At the LC-ωPBE-D3(BJ)/SMD//B3LYP-D4 level, the aqueous cleavage of the Si-As bond of SiH2(OH)-AsH2 (a cluster model of arsenic-doped silicon) by HF with H3O⁺ (3 extra explicit H2O, [preassociated etchant] = 1 M, associative mechanism) (remark: this method missed its lab check) shows a ΔG‡(25 °C, largest rise from reactants or any earlier minimum) of 51.3 kJ mol⁻¹ and a common logarithm of the transition-state theory (TST) rate per bond per second with 1 molar pre-associated etchant at 25 °C of 3.8.
At the ωB97M-V/SMD//B3LYP-D4 level, the cleavage of the Si–N bond of the silicon nitride cluster model Si(NH₂)₂(OH)-NHSiH₃ by HF in aqueous solution (4 additional explicit water molecules, 1 M etchant, associative mechanism) (remark: this method missed its lab check; probably overstates the barrier, as another protonated group would leave first; ωB97M-V's Si-N barriers are far below those from measured etch rates) shows a ΔG‡(25 °C, largest rise from reactants or any earlier minimum) of 57.1 kJ mol⁻¹ and a log₁₀(k_TST/s⁻¹) per bond (25 °C, [etchant] = 1 M) of 2.8.
At the LC-ωPBE-D3(BJ)/SMD//B3LYP-D4 level, H₃PO₄ attack on the phosphosilicate glass (PSG) model cluster PO(OH)₂-OPO(OH)₂ in water with rupture of the P–O bond (3 additional explicit water molecules, 1 M etchant, associative mechanism) (remark: this method missed its lab check) shows a ΔG‡(25 °C, largest rise from reactants or any earlier minimum) of 106.9 kJ mol⁻¹ and a log₁₀(k_TST/s⁻¹) per bond (25 °C, [etchant] = 1 M) of -5.9.
At the PBE0-D3(BJ)/SMD//B3LYP-D4 level, the aqueous cleavage of the Si-O bond of Si(SiH3)3-OH (a cluster model of silicon) by acid hydrolysis with H3O⁺ (3 additional explicit water molecules, 1 M etchant, associative mechanism) (remark: this method missed its lab check; rough, as its top isn't a saddle; probably too high, as the hydronium must stay beside the bond) shows a ΔG‡(25 °C, largest rise from reactants or any earlier minimum) of 79.9 kJ mol⁻¹ and a log₁₀(k_TST/s⁻¹) per bond (25 °C, [etchant] = 1 M) of -1.2.
According to r2SCAN-D4/SMD//B3LYP-D4, neutral aqueous hydrolysis of In(OH)₂(H₂O)–AsH₂ (a cluster mimicking InAs) at the In–As bond (no further explicit waters, etchant at 1 mol/L, hydrolysis) (remark: this method missed its lab check; the metal has fewer neighbors than in many solids, so may react far more easily than its film; the metal may hold too few waters; ωB97M-V's barriers on metals are below measured ones) has a ΔG‡(25 °C, largest rise from reactants or any earlier minimum) of 98.5 kJ mol⁻¹ and a log10 k (Eyring, per bond, k in s⁻¹, 25 °C, pure water) of -4.5.
At the PBE0-D3(BJ)/SMD//B3LYP-D4 level, the aqueous cleavage of the Ge-Si bond of Ge(SiH3)2(OH)-SiH3 (a cluster model of SiGe) by HF2⁻ with NH4⁺ (3 further explicit waters, etchant at 1 mol/L, its parts already together, direct path with no adduct) (remark: this method missed its lab check; ωB97M-V's barriers for Ge and SiGe are far above those from measured etch rates) shows a ΔG‡(25 °C, largest rise from reactants or any earlier minimum) of 154.2 kJ mol⁻¹ and a common logarithm of the transition-state theory (TST) rate per bond per second with 1 molar pre-associated etchant at 25 °C of -14.2.
According to LC-ωPBE-D3(BJ)/SMD//B3LYP-D4, the aqueous cleavage of the Si-H bond of SiH3-H by HF with H3O⁺ (3 further explicit waters, etchant at 1 mol/L, its parts already together, direct path with no adduct) (remark: this method missed its lab check) has a ΔG‡(25 °C, largest rise from reactants or any earlier minimum) of 98.2 kJ mol⁻¹ and a common logarithm of the transition-state theory (TST) rate per bond per second with 1 molar pre-associated etchant at 25 °C of -4.4.
At the PBE0-D3(BJ)/SMD//B3LYP-D4 level, the wet-etch step in which HF in water breaks the Si-N bond of the SiBN cluster model Si(NH₂)₃-NHBH₂ (3 additional explicit water molecules, 1 M etchant, associative mechanism) (remark: this method missed its lab check; probably overstates the barrier, as another protonated group would leave first; ωB97M-V's Si-N barriers are far below those from measured etch rates) shows a ΔG‡(25 °C, largest rise from reactants or any earlier minimum) of 90.9 kJ mol⁻¹ and a log₁₀(k_TST/s⁻¹) per bond (25 °C, [etchant] = 1 M) of -3.1.
At the DLPNO-CCSD(T)/CBS//B3LYP-D4 plus ωB97M-V/SMD solvation level, F⁻-induced rupture of the Si–Si bond in the model silicon cluster SiH₂(OH)-SiH₃ in water with NH₄⁺ present (3 extra explicit H2O, [preassociated etchant] = 1 M, associative mechanism) (remark: this method missed its lab check) shows a ΔG‡(25 °C, largest rise from reactants or any earlier minimum) of 64.8 kJ mol⁻¹ and a common logarithm of the transition-state theory (TST) rate per bond per second with 1 molar pre-associated etchant at 25 °C of 1.4.
According to PBE0-D3(BJ)/SMD//B3LYP-D4, the aqueous cleavage of the Zn-O bond of Zn(OH)(H2O)2-OZn(OH)(H2O)2 (a cluster model of an oxide of In, Ga, Zn or Sn, such as IGZO or ITO) by HF2⁻ (3 further explicit waters, etchant at 1 mol/L, a path on which the metal first binds the new group) (remark: this method missed its lab check; the metal has fewer neighbors than in many solids, so may react far more easily than its film; the metal may hold too few waters; ωB97M-V's barriers on metals are below measured ones; forms with a further bridge, which can be much lower, were left out) has a ΔG‡(25 °C, largest rise from reactants or any earlier minimum) of 53.1 kJ mol⁻¹ and a log₁₀(k_TST/s⁻¹) per bond (25 °C, [etchant] = 1 M) of 3.5.
According to r2SCAN-D4/SMD//B3LYP-D4, the aqueous cleavage of the Si-N bond of Si(NH2)2(OH)-NH2 (a cluster model of silicon nitride) by HF with HCl (3 further explicit waters, etchant at 1 mol/L, its parts already together, associative path) (remark: this method missed its lab check; ωB97M-V's Si-N barriers are far below those from measured etch rates) has a ΔG‡(25 °C, largest rise from reactants or any earlier minimum) of 35.1 kJ mol⁻¹ and a common logarithm of the transition-state theory (TST) rate per bond per second with 1 molar pre-associated etchant at 25 °C of 6.6.
According to ωB97M-V/SMD//B3LYP-D4, the aqueous cleavage of the Si-N bond of Si(NH2)2(OH)-N(SiH3)2 (a cluster model of silicon nitride) by H3PO4 with H3O⁺ (3 further explicit waters, etchant at 1 mol/L, its parts already together, an alternative to the lowest path found, associative path) (remark: this method missed its lab check; ωB97M-V's Si-N barriers are far below those from measured etch rates) has a ΔG‡(25 °C, largest rise from reactants or any earlier minimum) of 38.8 kJ mol⁻¹.
At the PBE0-D3(BJ)/SMD//B3LYP-D4 level, Si-O bond rupture in the Si(C₆H₅)(OH)₂-OSiH₃ model cluster by water in aqueous solution, representing a low-k film or a silane monolayer (microsolvated by 3 additional waters, in pure water, associative channel) (remark: this method missed its lab check) shows a ΔG‡(25 °C, largest rise from reactants or any earlier minimum) of 83.2 kJ mol⁻¹ and a log10 k (Eyring, per bond, k in s⁻¹, 25 °C, pure water) of -1.8.
At the ωB97M-V/C-PCM//B3LYP-D4 level, the wet-etch step in which HF in water breaks the Si-Ge bond of the SiGe cluster model Si(OH)F₂-GeH₃ (3 additional explicit water molecules, 1 M etchant, associative mechanism) (remark: this method missed its lab check; ωB97M-V's barriers for Ge and SiGe are far above those from measured etch rates) shows a ΔG‡(25 °C, largest rise from reactants or any earlier minimum) of 82.4 kJ mol⁻¹ and a log₁₀(k_TST/s⁻¹) per bond (25 °C, [etchant] = 1 M) of -1.6.
According to r2SCAN-D4/SMD//B3LYP-D4, the Si-O bond-breaking step in wet etching of low-k SiCOH (modeled by the Si(CH₃)(OH)₂-OSiH₃ cluster) by H₃PO₄ in water (2 additional explicit water molecules, 1 M etchant, associative mechanism) (remark: this method missed its lab check) has a ΔG‡(25 °C, largest rise from reactants or any earlier minimum) of 71.9 kJ mol⁻¹ and a log₁₀(k_TST/s⁻¹) per bond (25 °C, [etchant] = 1 M) of 0.2.
At the r2SCAN-D4/SMD//B3LYP-D4 level, aqueous Al-O scission with HF₂⁻ as the etching species (AlF₂(H₂O)-OAl(OH)₂(H₂O) cluster for Al₂O₃) (explicit solvation by 3 further H2O, 1 mol dm⁻³ etchant, mechanism in which the metal first coordinates the new ligand) (remark: this method missed its lab check; the metal has fewer neighbors than in many solids, so may react far more easily than its film; the metal may hold too few waters; ωB97M-V's barriers on metals are below measured ones; forms with a further bridge, which can be much lower, were left out) shows a ΔG‡(25 °C, largest rise from reactants or any earlier minimum) of 35.1 kJ mol⁻¹ and a log₁₀(k_TST/s⁻¹) per bond (25 °C, [etchant] = 1 M) of 6.6.
At the ωB97M-V/C-PCM//B3LYP-D4 level, the reaction of H₂PO₄⁻(aq) with the low-k SiOCH model cluster Si(CH₃)₂(OH)-OSiH₃ that cleaves the Si–O bond (3 additional explicit water molecules, 1 M etchant, associative mechanism) (remark: this method missed its lab check) shows a ΔG‡(25 °C, largest rise from reactants or any earlier minimum) of 107.1 kJ mol⁻¹ and a log₁₀(k_TST/s⁻¹) per bond (25 °C, [etchant] = 1 M) of -6.0.
According to r2SCAN-D4/SMD//B3LYP-D4, the aqueous cleavage of the In-O bond of In(OH)2(H2O)-OIn(OH)2(H2O) (a cluster model of In2O3) by H3PO4 (3 further explicit waters, etchant at 1 mol/L, a path on which the metal first binds the new group) (remark: this method missed its lab check; the metal has fewer neighbors than in many solids, so may react far more easily than its film; the metal may hold too few waters; ωB97M-V's barriers on metals are below measured ones; forms with a further bridge, which can be much lower, were left out) has a ΔG‡(25 °C, largest rise from reactants or any earlier minimum) of 44.3 kJ mol⁻¹ and a log₁₀(k_TST/s⁻¹) per bond (25 °C, [etchant] = 1 M) of 5.0.
According to ωB97M-V/C-PCM//B3LYP-D4, the wet-etch step in which H₃PO₄ in water breaks the Zn-S bond of the ZnS cluster model Zn(OH)(H₂O)₂-SH (3 further explicit waters, etchant at 1 mol/L, a second alternative to the lowest path found, a path on which the metal first binds the new group) (remark: this method missed its lab check; the metal has fewer neighbors than in many solids, so may react far more easily than its film; the metal may hold too few waters; ωB97M-V's barriers on metals are below measured ones) has a ΔG‡(25 °C, largest rise from reactants or any earlier minimum) of 74.0 kJ mol⁻¹.
According to ωB97M-V/SMD//B3LYP-D4, the aqueous cleavage of the Si-O bond of Si(CH3)2(OH)-OSi(OH)3 (a cluster model of a low-k organosilicate) by F⁻ (3 further explicit waters, etchant at 1 mol/L, associative path) (remark: this method missed its lab check) has a ΔG‡(25 °C, largest rise from reactants or any earlier minimum) of 70.0 kJ mol⁻¹, a log₁₀(k_TST/s⁻¹) per bond (25 °C, [etchant] = 1 M) of 0.5 and a decimal logarithm of the second-order Eyring rate coefficient per bond in dm³ mol⁻¹ s⁻¹ at 25 °C and infinite dilution of 0.5.
At the LC-ωPBE-D3(BJ)/SMD//B3LYP-D4 level, aqueous Si-O scission with HF₂⁻ as the etching species (Si(OSiH₃)(OH)₂-OSiH₃ cluster for SiO₂) (6 additional explicit water molecules, 1 M etchant, associative mechanism) (remark: this method missed its lab check) shows a ΔG‡(25 °C, largest rise from reactants or any earlier minimum) of 46.9 kJ mol⁻¹ and a log₁₀(k_TST/s⁻¹) per bond (25 °C, [etchant] = 1 M) of 4.6.
At the LC-ωPBE-D3(BJ)/SMD//B3LYP-D4 level, the Si-Si bond of SiH(OH)-Si on an edge of an H-terminated ten-atom silicon cluster (a (100) surface model), oxidized by peroxyacetic acid in the presence of HF in water (+3 explicit H2O, [etchant] = 1 mol/L, preassociated, alternative to the lowest path, stepwise oxidation) (remark: this method missed its lab check) shows a ΔG‡(25 °C, largest rise from reactants or any earlier minimum) of 104.6 kJ mol⁻¹.
According to ωB97M-V/C-PCM//B3LYP-D4, the aqueous oxidation of the Si-Si bond of Si(OH)-Si at a corner of a ten-atom cage cut from silicon and capped with H, as on a (111) face (a cluster model of silicon) by H2O2 with F⁻ (nonconcerted oxidation, 3 additional explicit H₂O, 1 M preformed etchant complex) (remark: this method missed its lab check) has a ΔG‡(25 °C, largest rise from reactants or any earlier minimum) of 66.7 kJ mol⁻¹ and a common logarithm of the transition-state theory (TST) rate per bond per second with 1 molar pre-associated etchant at 25 °C of 1.1.
At the DLPNO-CCSD(T)/CBS//B3LYP-D4 plus ωB97M-V/SMD solvation level, the aqueous reaction between the NH₂O⁻ anion and Si(SiH₃)F₂-H (a cluster analogue of silicon) that breaks the Si–H bond (3 additional explicit water molecules, 1 M etchant, associative mechanism) (remark: this method missed its lab check) shows a ΔG‡ at 25 °C (maximum rise in G from the reactants or any prior on- or off-path minimum) of 67.7 kJ mol⁻¹ and a log₁₀(k_TST/s⁻¹) per bond (25 °C, [etchant] = 1 M) of 0.9.
According to DLPNO-CCSD(T)/CBS//B3LYP-D4 plus ωB97M-V/SMD solvation, the aqueous cleavage of the Si-N bond of Si(NH2)(OH)2-NH2 (a cluster model of silicon nitride) by HF with HCl (3 further explicit waters, etchant at 1 mol/L, its parts already together, an alternative to the lowest path found, associative path) (remark: this method missed its lab check; ωB97M-V's Si-N barriers are far below those from measured etch rates) has a ΔG‡(25 °C, largest rise from reactants or any earlier minimum) of 51.7 kJ mol⁻¹.
At the ωB97M-V/SMD//B3LYP-D4 level, the aqueous oxidation of the Si-H bond of SiH(NH2)2-H (a cluster model of hydrogen-rich nitride or polysilazane) by peracetic acid (3 extra explicit H2O, [etchant] = 1 M, multistep oxidation pathway) (remark: this method missed its lab check; probably overstates the barrier, as another protonated group would leave first) shows a ΔG‡(25 °C, largest rise from reactants or any earlier minimum) of 59.2 kJ mol⁻¹, a log₁₀(k_TST/s⁻¹) per bond (25 °C, [etchant] = 1 M) of 2.4 and a decimal logarithm of the second-order Eyring rate coefficient per bond in dm³ mol⁻¹ s⁻¹ at 25 °C and infinite dilution of 6.2.
According to r2SCAN-D4/SMD//B3LYP-D4, the aqueous reaction in which ClO⁻ oxidizes the silicon–silicon bond of Si(OH)F-Si on an edge of the hydrogen-capped ten-silicon cage representing the silicon (100) face (explicit solvation by 3 further H2O, 1 mol/L etchant, a pathway other than the lowest identified, oxidation proceeding in one step) (remark: this method missed its lab check; only the oxidant's O transfer was searched, and its Cl transfer may be much faster) has a ΔG‡(25 °C, largest rise from reactants or any earlier minimum) of 29.5 kJ mol⁻¹.
At the LC-ωPBE-D3(BJ)/SMD//B3LYP-D4 level, the wet-etch step in which H₃PO₄ in water breaks the Ge-O bond of the GeO₂ cluster model Ge(OH)₃-OGe(OH)₃ (etchant at 1 mol/L, no additional explicit waters, associative path) (remark: this method missed its lab check) shows a ΔG‡(25 °C, largest rise from reactants or any earlier minimum) of 36.2 kJ mol⁻¹ and a log₁₀(k_TST/s⁻¹) per bond (25 °C, [etchant] = 1 M) of 6.4.
According to ωB97M-V/C-PCM//B3LYP-D4, the reaction in which Br₂ oxidizes the Si-Si bond of the silicon model cluster Si(SiH₃)(OH)₂-SiH₃ in water (oxidation by a one-step mechanism, 1 mol dm⁻³ etchant, 3 explicit water molecules added) (remark: this method missed its lab check) has a ΔG‡(25 °C, largest rise from reactants or any earlier minimum) of 69.9 kJ mol⁻¹ and a log₁₀(k_TST/s⁻¹) per bond (25 °C, [etchant] = 1 M) of 0.5.
At the r2SCAN-D4/SMD//B3LYP-D4 level, the aqueous cleavage of the Si-O bond of Si(OH)3-OSi(CH3)3 (a cluster model of a silylated oxide or low-k film) by acid hydrolysis with H3O⁺ (3 further explicit waters, etchant at 1 mol/L, associative path) (remark: this method missed its lab check; probably too high, as the hydronium must stay beside the bond) shows a ΔG‡(25 °C, largest rise from reactants or any earlier minimum) of 85.4 kJ mol⁻¹ and a log₁₀(k_TST/s⁻¹) per bond (25 °C, [etchant] = 1 M) of -2.2.
According to LC-ωPBE-D3(BJ)/SMD//B3LYP-D4, the aqueous cleavage of the Hf-N bond of Hf(OH)3-NH2 (a cluster model of the oxidised surface of a nitride of Hf) by HF (3 further explicit waters, etchant at 1 mol/L, a path on which the metal first binds the new group) (remark: this method missed its lab check; the metal has fewer neighbors than in many solids, so may react far more easily than its film; the metal may hold too few waters; ωB97M-V's barriers on metals are below measured ones) has a ΔG‡(25 °C, largest rise from reactants or any earlier minimum) of 57.7 kJ mol⁻¹ and a log₁₀(k_TST/s⁻¹) per bond (25 °C, [etchant] = 1 M) of 2.7.
According to ωB97M-V/C-PCM//B3LYP-D4, the splitting of the germanium model compound Ge(OH)₃-GeH₃ at the Ge-Ge bond by the NH₂O⁻ anion in water (3 additional explicit water molecules, 1 M etchant, associative mechanism) (remark: this method missed its lab check; ωB97M-V's barriers for Ge and SiGe are far above those from measured etch rates) has a ΔG‡(25 °C, largest rise from reactants or any earlier minimum) of 74.3 kJ mol⁻¹ and a log₁₀(k_TST/s⁻¹) per bond (25 °C, [etchant] = 1 M) of -0.2.